Ni3Ga2Sn2 (Cm) (+2% uniaxial strain along [100]) was studied in DFT (PBE), where its lattice constant a equals 12.11 angstrom, its b-axis lattice constant equals 3.957 angstrom, its c equals 5.054 angstrom, its volumetric mass density equals 7.879 g/cm³, its mean nearest-neighbour (NN) spacing equals 2.513 angstrom and its shortest Ni–neighbor distance in the first coordination shell equals 2.483 angstrom.
cubic ordered Rb0.5Li0.5TaO3 (Fm-3m) (at 2.5 GPa) was studied in DFT (PBEsol), where its lattice constant a equals 7.933 angstrom, its volumetric mass density equals 7.321 g/cm³, its mean nearest-neighbour (NN) spacing equals 2.148 angstrom, its shortest Li–neighbor distance in the first coordination shell equals 2.805 angstrom, its largest Li–ligand distance in the first coordination shell equals 2.805 angstrom and its ΔV/V0 equals -1.176 %.